Crystal & Symmetry & System & Functional & Remark & Result \\
\hline
TaPdZn2 & P4/mmm & neutral Pd vacancy, 32-atom cell, from the pure elements & MACE-MPA-0 (machine-learned potential) & - & energy of formation 1.5 eV \\
K2NaGaI4 & P2/m & neutral I-site vacancy (next to 2 Ga, 3 K and 1 Na), 32-atom supercell & r²SCAN & - & net magnetic moment of the simulation cell (spin only) 1 μ_B; largest local magnetic moment (spin contribution) 0.227 μ_B \\
SrMg2Bi2 & P-1 & substitutional Ca on the Sr site, 1 out of 5 & LDA & doubtful: it includes the strain energy of another functional's geometry & ΔE_sub 0.4 eV \\
BaPdGe3 & - & (100) slab, ≈9 Å thick, Pd → Pt substitution at the outermost Pd sites & r²SCAN & doubtful & density of electronic states g(E) within roughly 0.2 eV on either side of the Fermi level 0.385 states/eV per atom \\
BaCo6As4 & I4/mmm & (101) surface, 7.4 Å film & r²SCAN & doubtful & surface energy 1.2 J/m² \\
W2TiMoSi4 & Pmm2 & neutral Si vacancy (next to 4 Mo, 6 Si and 2 W), 32-atom cell, from the pure elements & HSE & doubtful: it includes the strain energy of another functional's geometry & energy of formation 3.1 eV \\
ordered Sn0.25Ge0.5Si0.25O2 & P2/m & substitutional Ga on the Ge site, 1 out of 8 & HSE & doubtful: the run may have ended in a false, metastable or unconverged electronic or spin state & theoretical maximum gap around the Fermi energy 3.702 eV \\
anticotunnite Li2O & - & substitutional Ir on the Li site (3-fold site), doped with 12.5% iridium & r²SCAN & - & average of the 3 shortest interatomic distances from the doping site 2.122 Å; change in average atomic volume 23.82 % \\
Pt3Cu & C2/m & neutral Pt-site vacancy (next to 12 Pt), 36-atom supercell & r²SCAN & - & density of electronic states g(E) within roughly 0.4 eV on either side of the Fermi level 0.992 states/eV per atom \\
K5AuBi2 & R-3m & substitutional Na on the K site (next to 6 Bi and 8 K), 1 out of 20 & r²SCAN & - & ΔE_sub 0.4 eV \\
MgCd2SSe2(100) slab & Cmc21 & slab thickness = 18.9 Å & HSE & - & theoretical E_gap 2.7 eV \\
V2Si2O7 & C2/m & Ga substituting for Si, 1 in 6 & r²SCAN & - & cell length a 6.084 Å; cell length b 8.311 Å; cell length c 4.772 Å; average of the 4 shortest interatomic distances from the doping site 1.841 Å; change in average atomic volume 0.079 % \\
SrLaPt2As2 & P-3m1 & - & PET-OMat-S (machine-learned potential) & - & mean atomic volume 24 Å³/atom \\
Hg2ZnS2Se & Cm & Sb substituting for S (site 4 of 4), 1 in 12 & HSE & doubtful: a missing or small moment may come from starting with too little spin, or none & theoretical E_gap (HOMO-LUMO) 0.000 eV \\
SbAsP6 & R3 & - & HSE & - & Hill-averaged shear modulus GH 21.79 GPa; modulus of elasticity (Hill average) 55.15 GPa; C11 72.08 GPa; C12 30.79 GPa; C13 25.38 GPa; C33 52.09 GPa \\
SnN2 & Pa-3 & (001) surface, 7.6 Å film & HSE12s & - & ionisation energy 4.5 eV \\
Ga2AlN2P & Imm2 & (100) surface, 5.1 Å film & HSE & - & electron affinity 3.7 eV \\
BaNb2O6 & Pbam & - & HSE & - & cell length a 6.103 Å; cell length b 10.51 Å; cell length c 3.877 Å \\
ordered Hg0.5Zn0.5Te & P2 & substitutional Cd on the Zn site (site 2 of 2), 1 out of 6 & r²SCAN & - & cell length a 6.394 Å; cell length b 6.378 Å; cell length c 10.04 Å; average of the 4 shortest interatomic distances from the doping site 2.815 Å; change in average atomic volume 1.827 % \\
LiMnPO5 & P-1 & substitutional N on the P site, 1 out of 4 & GGA-PBEsol & - & ΔE_sub 9.1 eV \\
davemaoite (CaSiO3) & Pm-3m & substitutional Co on the Ca site, doped with 25% cobalt & AM05 & doubtful: the cell's symmetry or starting geometry may have kept it from a lower structure & largest local magnetic moment (spin contribution) 2.611 μ_B \\
CoPt2(100) slab & I4/mmm & slab thickness = 5.4 Å & r2SCAN+rVV10 & doubtful: it includes the strain energy of another functional's geometry & surface energy 2.4 J/m² \\
Y2RuNi & P4/mmm & substitutional Hf on the Y site, 1 out of 16 & r2SCAN+SOC & - & ΔE_sub -0.5 eV \\
NbV4Fe5 & P4/mmm & - & r²SCAN & doubtful & ΔEf 0.0 eV/atom \\
Mo6Co & I4/mmm & - & EAM (force field) & - & mean atomic volume 15 Å³/atom \\
HfTaSi & I4/mmm & - & HSE & doubtful: it includes the strain energy of another functional's geometry & ΔEf -0.7 eV/atom \\
Nb3AsP2(010) slab & Fdd2 & slab thickness = 7.1 Å & r²SCAN & - & average nearest-neighbor distance ⟨dNN⟩ 2.475 Å; height difference between the highest and lowest nuclei in the film 6.070 Å; shortest nearest-neighbor distance 2.379 Å \\
ZrFePd4 & F-43m & - & GGA-PBEsol & - & magnetization M 0.5 μB per atom \\
YZr2N3 & I4/mmm & (001) surface, 20.9 Å film & LDA & doubtful: it includes the strain energy of another functional's geometry & surface energy 1.9 J/m² \\
Pd2AuBi & Fm-3m & Pb substituting for Bi, 1 in 8 & r²SCAN & - & cell length a 6.628 Å; average of the 8 shortest interatomic distances from the doping site 2.870 Å; change in average atomic volume -0.142 % \\
Cd5ZnS2Se4(10-10) slab & P31m & slab thickness = 6.3 Å & r²SCAN & - & surface energy 0.4 J/m² \\
ordered ZrPdCuGa0.5Al0.5 & P-4m2 & neutral Ga antisite on the Al site, 32-atom supercell & r²SCAN & - & average nearest-neighbor outward relaxation at the defect site 0.039 Å; displacement d_max of the most displaced host atom 0.042 Å \\